First-principles data

Task: estimate the r2SCAN+rVV10 result for Fm-3m Ag(111) on Cmcm NbB(001), fit 2.
Answer: work of separation W_sep 2.29 J m⁻², minimum distance across the interface d_min 2.32 Å and contact potential difference V_CPD 1.02 eV

Q: What does r2SCAN+rVV10 give for P21/c ZrO2(111) on I-42m Ag2ZnSnS4(110)?
A: The work of separation W_sep is 0.727 J m⁻², the minimum distance across the interface d_min is 2.01 Å and the interface dipole potential step ΔV is -0.629 eV.

Q: What does r2SCAN+rVV10 give for the Pt(001)/YF₃(001) interface (remark: this method failed a lab check: a work of adhesion's change between two substrates)?
A: The work of separation W_sep is 0.720 J m⁻², the work of adhesion (lesser of the work of separation and twice the metal surface energy) is 0.718 J m⁻² and the equilibrium contact angle is 135 degrees.

Q: What does r2SCAN+rVV10 give for GaP(110) (F4̄3m) grown on AlAs(110) (F4̄3m)?
A: The work of separation W_sep is 2.00 J m⁻², the minimum distance across the interface d_min is 2.37 Å and the interface dipole potential step ΔV is 0.148 eV.

Task: estimate the r2SCAN+rVV10 result for CaSnO₃(001) (Pnma) grown on Ga₂AsP(112) (P4̄m2) [zincblende (110)], coincidence cell 4.
Answer: work of separation W_sep 1.35 J m⁻², minimum distance across the interface d_min 1.96 Å and interface dipole potential step ΔV -1.13 eV

Task: estimate the r2SCAN+rVV10 result for RbLuO₂(101̄4) (R3̄m) grown on RbTmO₂(101̄4) (R3̄m).
Answer: work of separation W_sep 1.58 J m⁻², minimum distance across the interface d_min 2.24 Å and interface dipole potential step ΔV -0.140 eV

Q: What does r2SCAN+rVV10 give for Cu₂SiSe₃(010) (Cc) grown on SiC(110) (F4̄3m)?
A: The work of separation W_sep is 1.78 J m⁻², the minimum distance across the interface d_min is 1.82 Å and the interface dipole potential step ΔV is -0.132 eV.

Task: estimate the r2SCAN+rVV10 result for F-43m ZnSe(110) on Fm-3m CeO2(110).
Answer: work of separation W_sep 1.11 J m⁻², minimum distance across the interface d_min 1.96 Å and interface dipole potential step ΔV 2.37 eV

Task: estimate the r2SCAN+rVV10 result for Sb₂Te(0001) (P3̄m1) grown on CuMnAs(100) (P4/nmm).
Answer: work of separation W_sep 0.884 J m⁻², minimum distance across the interface d_min 2.58 Å and contact potential difference V_CPD -0.0236 eV

Task: estimate the r2SCAN+rVV10 result for Hf₂S(0001) (P6₃/mmc) grown on BN(0001) (P6₃/mmc) (remark: this method failed a lab check: work of separation).
Answer: work of separation W_sep 0.775 J m⁻²

Q: What does r2SCAN+rVV10 give for P-3m1 MgI2(0001) on Fm-3m GeTe(100), fit 2?
A: The work of separation W_sep is 0.241 J m⁻², the minimum distance across the interface d_min is 3.74 Å and the interface dipole potential step ΔV is -0.208 eV.

Task: estimate the r2SCAN+rVV10 result for SnF₄(001) (I4/mmm) grown on PbZrO₃(100) (Pbam), coincidence cell 2.
Answer: work of separation W_sep 0.494 J m⁻², minimum distance across the interface d_min 2.36 Å and interface dipole potential step ΔV 2.22 eV

Task: estimate the r2SCAN+rVV10 result for the Ti(0001)/YF₃(111) interface (remark: this method failed a lab check: a work of adhesion's change between two substrates).
Answer: work of separation W_sep 1.28 J m⁻², work of adhesion (lesser of the work of separation and twice the metal surface energy) 1.28 J m⁻² and equilibrium contact angle 118 degrees

Q: What does r2SCAN+rVV10 give for In₆WO₁₂(112̄0) (R3̄) grown on BaS(100) (Fm3̄m)?
A: The work of separation W_sep is 1.13 J m⁻², the minimum distance across the interface d_min is 2.47 Å and the interface dipole potential step ΔV is 0.846 eV.

Task: estimate the r2SCAN+rVV10 result for I41/amd Sn(101) on I41/amd HfSiO4(100) (remark: this method failed a lab check: work of separation).
Answer: work of separation W_sep 0.678 J m⁻²

Task: estimate the r2SCAN+rVV10 result for P63/mmc Zn(0001) on R-3c LaAlO3(0001) (remark: this method failed a lab check: work of separation).
Answer: work of separation W_sep 0.608 J m⁻²